{"formula": "reaction SbHBr2(g) + e⁻ → SbBr2⁻(g) + H(g)", "xc": "ωB97M-V//ωB97X-D3(BJ)", "remark": "not checked against measurements; a ground state's spin is unsure", "thermochemical reaction threshold ΔE(0 K) [eV]": 0.59}
{"formula": "bulk MgCl2", "sg": "R-3m", "case": "etch reaction MgCl2(s) + 2 NH3(g) → Mg(NH2)2(g) + 2 HCl(g)", "xc": "HSE06-D3(BJ)//r²SCAN+rVV10", "remark": "only r2SCAN+rVV10 has a lab check's verdict", "overall reaction energy, normalized per atom removed [eV]": 5.87}
{"formula": "zinc-blende InSb", "sg": "F-43m", "case": "Ga on In's site", "xc": "HSE06 hybrid DFT", "remark": "this method missed its lab check", "only stable charge state [e]": 0.00}
{"formula": "gaseous BCl2(OH)", "xc": "PBE0-D3(BJ)", "molecular dipole [D]": 1.74, "HOMO level [eV]": -9.11, "computed HOMO-LUMO energy gap [eV]": 8.61, "zero-point vibrational correction [kJ/mol]": 57.0, "absolute entropy at 298 K (standard state) [J/(mol K)]": 296, "harmonic frequency of the strongest IR band [cm^-1]": 1131}
{"formula": "interstitial H segregated to the (103)[010] STGB of C11b-structured WSi2", "case": "one solute atom per 1.00 nm²", "xc": "r2SCAN meta-GGA", "remark": "not checked against measurements", "ΔW_sep per solute atom (Rice-Wang), solute at the most stable site of either fracture surface, negative for embrittlement [eV]": -1.68, "W_sep(segregated) − W_sep(clean), solute at the lowest-energy site on either fracture surface [J/m2]": -0.27, "FS segregation energy of the solute from an interstitial site in bulk WSi2, minimum-energy site on either fracture surface (negative = bound) [eV]": -1.81}
{"formula": "a-Si3N4 slab terminated by NH2 (4.3 nm⁻²) and NH (4.3 nm⁻²)", "case": "reaction N-H* + Ru(EtCp)2 → N-Ru(EtCp)* + EtCpH (Ru(EtCp)2 = bis(ethylcyclopentadienyl)ruthenium) at a full inhibitor layer of methanesulfonic acid (bound by MeSO3H + NH2* → CH3SO3* + NH3; 3.4 per nm²), less one molecule per cell,, 1.16 nm² cell", "xc": "r²SCAN+rVV10", "remark": "not checked against measurements; its edge-sharing tetrahedra may be unusually reactive; one patch of a glass that a learned potential made; the slab has a lower form", "reaction energy before product desorption, relative to the separated reactants [eV]": 1.17}
{"formula": "ordered Hf0.5Zr0.5O2", "sg": "Pc, monoclinic", "case": "vacant hafnium site (Va_Hf), polar orthorhombic phase, Hf and Zr in alternate (001) planes, charge -3, spin 1/2, about C1 symmetry, nucleus: O with 1 Hf at 2.11 Å, 1 Zr at 2.14 Å and 1 O at 2.20 Å, with the most spin", "xc": "HSE06 hybrid DFT", "remark": "this charge is never the stable one", "oxygen-17 hyperfine interaction tensor eigenvalue closest to zero [MHz]": 76.4, "intermediate-magnitude principal value of the ¹⁷O hyperfine tensor [MHz]": 78.4, "largest-magnitude principal value of the ¹⁷O hyperfine tensor [MHz]": -292, "core contribution to the ¹⁷O Fermi contact term [MHz]": 106}
{"formula": "bare TiN(100) slab", "case": "MoO2Cl2 adsorbed on a full inhibitor layer of butyltrihydroxysilane (bound by Si(nBu)(OH)3 → SiC4H11O3* + ½ H2; 5.6 per nm²), 1.78 nm² cell, gas at 10 Pa", "xc": "transition-state theory on r²SCAN+rVV10", "remark": "not checked against measurements; with estimated vibrations", "log10 of the equilibrium site occupancy (fraction of sites) by the intact molecule at 400 °C, neglecting reactions": -10.4}